Computed values

crystal	space group	system	method	remark	result
triclinic As1 Pd8 V2	P-1, no. 2	-	rev-vdW-DF2	-	density of states within about 0.4 eV of the Fermi level 0.758 states/eV per atom
L12 Ni3Fe	Pm-3m	Rh substituting for Ni, 1 in 24	HSE03	-	density of states within about 0.4 eV of the Fermi level 0.288 states/eV per atom; spin polarisation near the Fermi level -23.22 %; largest spin moment on one atom 3.513 μB
monoclinic Se1 Ta3 Te7 W1	Cm, no. 8	-	LDA	doubtful: the cell's symmetry or starting geometry may have kept it from a lower structure	density of states within about 0.4 eV of the Fermi level 0.597 states/eV per atom
tetragonal Mo1 Ta14 W1	P4/mmm, no. 123	neutral point defect v_Ta (site 2 of 5), 32 atoms/cell	PBEsol	-	density of states within about 0.4 eV of the Fermi level 1.149 states/eV per atom
tetragonal Be1 Cr2 Ru4 Sn1	P4/mmm, no. 123	-	HSE06	-	density of states within about 0.4 eV of the Fermi level 0.371 states/eV per atom; spin polarisation near the Fermi level 23.73 %; largest spin moment on one atom 3.019 μB
cubic Al1 Co1 Si1	F-43m, no. 216	-	rev-vdW-DF2	-	density of states within about 0.4 eV of the Fermi level 0.648 states/eV per atom
monoclinic Ge1 Mo4 Si3 Zr4	Pm, no. 6	-	PBEsol	-	density of states within about 0.4 eV of the Fermi level 0.475 states/eV per atom; shear modulus (Hill average) 103.4 GPa; Young's modulus (Hill average) 262.3 GPa; highest zone-centre vibration of the computed cell 403.3 cm⁻¹; energy of mixing from ZrMoSi and ZrMoGe in the Pnma structure -0.644 meV/atom; Poisson's ratio (Hill average) 0.269
rhombohedral Ba2 Ni1 Pt1	R3m, no. 160	-	LDA	-	density of states within about 0.4 eV of the Fermi level 0.858 states/eV per atom; largest spin moment on one atom 0.000 μB
trigonal Ba6 Pt1 Sb2	P31m, no. 157	-	HSE06	-	density of states within about 0.4 eV of the Fermi level 0.752 states/eV per atom
D019 WIr3	P63/mmc	Ag substituting for Ir, 1 in 18	HSE06	-	density of states within about 0.4 eV of the Fermi level 0.438 states/eV per atom
Ti3Ru2Fe	P4/mmm	Mn substituting for Ru, 25% Mn	LDA (VWN)	doubtful: the average over energy may be far from the value at the Fermi level itself, and can even change the other way	density of states within about 0.4 eV of the Fermi level 0.511 states/eV per atom
tetragonal Ga4 Tb1 Ti2	I4/mmm, no. 139	point defect Nb_Ti, substituted fraction x = 1/8	PBEsol	-	density of states within about 0.4 eV of the Fermi level 1.553 states/eV per atom; spin polarisation near the Fermi level -51.48 %; net spin moment of the cell 24.08 μB; largest spin moment on one atom 5.942 μB
trigonal Mo3 S2 Se6 Ti1	P3m1, no. 156	-	r2SCAN	-	density of states within about 0.4 eV of the Fermi level 0.124 states/eV per atom
Zr2Ni2P3	P-1	Pd substituting for Ni (site 1 of 2), 1 in 8	HSE06	-	density of states within about 0.4 eV of the Fermi level 0.293 states/eV per atom
IrRhIn2	P4/mmm	Ni substituting for Rh, 1 in 8	LDA	-	density of states within about 0.4 eV of the Fermi level 0.472 states/eV per atom
trigonal Al1 In1 P1 Sb1	P3m1, no. 156	neutral point defect Sb_In, 36 atoms/cell	r2SCAN+SOC	-	density of states within about 0.4 eV of the Fermi level 0.090 states/eV per atom
rhombohedral Hf3 Mo2 N6 Nb1	R3, no. 146	point defect Zr_Hf (site 3 of 3), substituted fraction x = 1/12	r2SCAN+D3(BJ)	-	density of states within about 0.4 eV of the Fermi level 0.265 states/eV per atom
cubic Co4 Ir1 Nb1	F-43m, no. 216	neutral point defect v_Ir, 24 atoms/cell	PBEsol	-	density of states within about 0.4 eV of the Fermi level 1.365 states/eV per atom; spin polarisation near the Fermi level -45.22 %; net spin moment of the cell 20.36 μB; largest spin moment on one atom 1.340 μB
monoclinic Hf2 N7 Ti1 Zr4	Cm, no. 8	neutral point defect v_N (site 6 of 7), 42 atoms/cell	HSEsol	-	density of states within about 0.4 eV of the Fermi level 0.298 states/eV per atom
Ca3Cu2Ni2As4	P-3m1	Hf substituting for Ca (next to 6 As and 6 Cu), 1 in 9	BEEF-vdW	-	density of states within about 0.4 eV of the Fermi level 0.437 states/eV per atom
trigonal aluminum	P31m, no. 157	neutral point defect v_Al (site 1 of 4), 54 atoms/cell	HSEsol	-	density of states within about 0.4 eV of the Fermi level 0.391 states/eV per atom
WC-type ruthenium monoboride	-	-	r2SCAN	-	density of states within about 0.4 eV of the Fermi level 0.281 states/eV per atom
Ta7Se12	C2/m	Br substituting for Se (site 2 of 4), 1 in 24	HISS	-	density of states within about 0.4 eV of the Fermi level 0.310 states/eV per atom
tetragonal C5 Hf4 Ti1	I4/m, no. 87	-	optB88-vdW	-	density of states within about 0.4 eV of the Fermi level 0.138 states/eV per atom
monoclinic Ag4 Lu1	C2/m, no. 12	-	BEEF-vdW	-	density of states within about 0.4 eV of the Fermi level 0.309 states/eV per atom
Ti2GaC MAX phase	-	point defect Sc_Ti, substituted fraction x = 1/16	r2SCAN	-	density of states within about 0.4 eV of the Fermi level 0.371 states/eV per atom
rhombohedral Cd1 F6 Rh1	R-3, no. 148	neutral point defect v_Rh, 32 atoms/cell	PBEsol	-	density of states within about 0.4 eV of the Fermi level 0.772 states/eV per atom; spin polarisation near the Fermi level -60.49 %; net spin moment of the cell 6.998 μB; largest spin moment on one atom 0.879 μB
tetragonal Ag1 In5 Mg4	P4/mmm, no. 123	neutral point defect v_Mg (site 1 of 2), 40 atoms/cell	r2SCAN	-	density of states within about 0.4 eV of the Fermi level 0.373 states/eV per atom
orthorhombic Ag2 Ca1	Imma, no. 74	point defect Hf_Ca, substituted fraction x = 1/8	r2SCAN+SOC	-	density of states within about 0.4 eV of the Fermi level 0.491 states/eV per atom
tetragonal Fe1 Ni2 Rh1	P4/mmm, no. 123	-	r2SCAN	-	density of states within about 0.4 eV of the Fermi level 0.607 states/eV per atom; spin polarisation near the Fermi level -32.57 %; shear modulus (Hill average) 103.9 GPa; Young's modulus (Hill average) 269.0 GPa; elastic constant C11 295.1 GPa; elastic constant C12 197.4 GPa
monoclinic S2 Sb1 Te3 Y6	C2/m, no. 12	neutral point defect Y_i, 36 atoms/cell	r2SCAN	-	density of states within about 0.4 eV of the Fermi level 0.434 states/eV per atom
tetragonal Ga1 Hf4 Pd1	P4/mcc, no. 124	point defect Pt_Pd, substituted fraction x = 1/4	r2SCAN	-	density of states within about 0.4 eV of the Fermi level 0.973 states/eV per atom